Calculated properties

| crystal | case | method | remark | result |
|---|---|---|---|---|
| reaction Ir(C2H4)2(Cp)* → Ir(C2H4)2* + (Cp)* on Ir(111) precovered with 5.0 O per nm² | 1.61 nm² of surface per periodic cell | optB88-vdW//rev-vdW-DF2 | the same calculation in rev-vdW-DF2 missed its lab check on clean surfaces' barriers; any barrier to entering the layer is left out; the saddle is mainly another motion than the bond's breaking | transition-state energy relative to the gas-phase reactant -0.11 eV |
| Mo(PF₃)₆* → Mo(PF₃)₅* + PF₃* on CO-precovered Mo(110) (8.0 CO/nm²) | 1.75 nm² of surface per periodic cell | RPBE//rev-vdW-DF2 | - | transition-state energy relative to the gas-phase reactant 1.92 eV |
| the reaction Ru(PF3)5* → Ru(PF3)4* + PF3* on Ru(0001) precovered with 1.9 PF3 per nm² | 1.59 nm² cell | rev-vdW-DF2 | this method missed its lab check on clean surfaces' barriers; any barrier to entering the layer is left out; the saddle is mainly another motion than the bond's breaking; further bonds break past the saddle | transition-state energy relative to the gas-phase reactant -0.27 eV |
| splitting of surface-bound Al(CH₃)₂Cl into surface-bound Al(CH₃)₂ and Cl on the Al/Rh-terminated (110) face of RhAl already carrying 15.8 adsorbed rhodium atoms per square nanometer | 1.01 nm² of surface per periodic cell | rev-vdW-DF2 | this method missed its lab check on clean surfaces' barriers | transition-state energy relative to the gas-phase reactant -2.21 eV; change in transition-state energy from the clean surface, with both energies relative to the gas -0.67 eV |
| H loss from RuH₂(PF₃)₄* to give RuH(PF₃)₄* and H* on the Al-terminated (100) facet of RuAl already carrying 14.9 Al adatoms per nm² | 1.61 nm² of surface per periodic cell | RPBE//rev-vdW-DF2 | the layer is metastable | transition-state energy relative to the gas-phase reactant 0.69 eV |
| reaction AlH3(N(CH3)3)* → AlH3* + N(CH3)3* on Rh(111) precovered with 1.9 acac per nm² | 1.57 nm² cell, acac: acetylacetonate | optB88-vdW//rev-vdW-DF2 | the same calculation in rev-vdW-DF2 missed its lab check on clean surfaces' barriers; the barrier may be too high, as the path starts above the reactants' lowest state; only an estimate, as no saddle converged | transition-state energy relative to the gas-phase reactant -1.34 eV |
| reaction Ni(iPr-dad)2* → Ni(CH3CH(CH3)NCHCHNC(CH3)CH3)(iPr-dad)* + H* on Ni/Si-terminated NiSi(111) precovered with 3.9 Cl per nm² | 1.54 nm² cell, iPr-dad: 1,4-diisopropyl-1,4-diazabutadiene | optB88-vdW//rev-vdW-DF2 | the same calculation in rev-vdW-DF2 missed its lab check on clean surfaces' barriers; the layer rearranges into a higher form than its reference, and a lower one may exist; the search may have missed a lower arrangement of the layer; any barrier to entering the layer is left out | transition-state energy relative to the gas-phase reactant -1.11 eV |
| H transfer to the surface (SiH₃N(CH₃)₂* → SiH₂N(CH₃)₂* + H*) on the Si-terminated (112) slab of tetragonal WSi₂ with a preadsorbed Br layer of 6.4 atoms nm⁻² | 1.24 nm² of surface per periodic cell | RPBE//rev-vdW-DF2 | the layer has a lower arrangement that the search missed; the surface itself rearranges; the layer rearranges into a higher form than its reference, and a lower one may exist; DFT didn't follow the whole path | transition-state energy relative to the gas-phase reactant 2.74 eV |
| dissociation of adsorbed Si₂Cl₆ into adsorbed SiCl₂SiCl₃ and adsorbed Cl on the Si-terminated (011) surface of PtSi (b < a < c setting) precovered with 17.7 Pt per nm² | 1.58 nm² of surface per periodic cell | RPBE//rev-vdW-DF2 | - | transition-state energy relative to the gas-phase reactant 0.92 eV |
| reaction NiCp(NO)* → Ni(Cp)* + NO* on Ni-terminated δ-Ni2Si(100) (axes b < a < c) precovered with 22.9 Ni per nm² | 1.05 nm² of surface per periodic cell | r2SCAN+rVV10//rev-vdW-DF2 | the same calculation in rev-vdW-DF2 missed its lab check on clean surfaces' barriers; the barrier may be too high, as the path starts above the reactants' lowest state; may include the slab's own magnetism; the program warned about an electronic state; only an estimate, as no saddle converged | transition-state energy relative to the gas-phase reactant -3.37 eV; change in transition-state energy from the clean surface, with both energies relative to the gas -0.77 eV |
| the reaction SiHCl3* → SiCl3* + H* on Si-terminated TaSi2(10-12) precovered with 7.9 CH3O per nm² | 1.53 nm² cell | rev-vdW-DF2 | this method missed its lab check on clean surfaces' barriers; the layer has a lower arrangement that the search missed; the surface itself rearranges; counts from the reactant's rearranged layer; the search may have missed a lower arrangement of the layer; may include a further rebuilding of the surface; the barrier may be too low, as DFT didn't follow the whole path | transition-state energy relative to the gas-phase reactant 0.10 eV |
| Si₃H₈(a) → SiH₃SiH₂(a) + SiH₃(a) on Si-terminated Mo₃Si(110) with 3.7 adsorbed N(CH₃)₂ per nm² | 1.35 nm² of surface per periodic cell | RPBE//rev-vdW-DF2 | the layer rearranges into a higher form than its reference, and a lower one may exist; the search may have missed a lower arrangement of the layer | transition-state energy relative to the gas-phase reactant 0.22 eV; change in transition-state energy from the clean surface, with both energies relative to the gas 0.77 eV |
| the reaction NbF5* → NbF4* + F* on Si-terminated NbSi2(10-12) precovered with 13.7 Si per nm² | 1.53 nm² cell | rev-vdW-DF2 | this method missed its lab check on clean surfaces' barriers; the layer has a lower arrangement that the search missed | transition-state energy relative to the gas-phase reactant -0.79 eV; change in transition-state energy from the clean surface, with both energies relative to the gas -0.09 eV |
| dissociation of adsorbed SiCl₃OC(CH₃)(CHC(CH₃)(O)) into adsorbed SiCl₂OC(CH₃)(CHC(CH₃)(O)) and an adsorbed Cl atom on the Co/Si-terminated (110) surface of CoSi₂ | - | rev-vdW-DF2 | this method missed its lab check; DFT didn't follow the whole path | transition-state energy relative to the gas-phase reactant -1.35 eV |
| elementary step Al(CH₃)₂Cl* → Al(CH₃)Cl* + CH₃* on NiAl(110) (Al/Ni termination) precovered with 8.5 CO per nm² | 0.94 nm² of surface per periodic cell | RPBE//rev-vdW-DF2 | the barrier may be too high, as the path starts above the reactants' lowest state; any barrier to entering the layer is left out | transition-state energy relative to the gas-phase reactant 1.91 eV |
| Co(CO)₄* dissociation to Co(CO)₃* and CO* on Co–Si-terminated CoSi(100) with an adlayer of 20.5 Co atoms nm⁻² | 1.17 nm² of surface per periodic cell | rev-vdW-DF2 | this method missed its lab check on clean surfaces' barriers | transition-state energy relative to the gas-phase reactant -4.53 eV |